Task: estimate the LDA result for ordered Sn0.75Si0.25STe [No. 1].
Answer: alloy formation enthalpy from the P21/c parent compounds SiSTe and SnSTe -1.451 meV atom⁻¹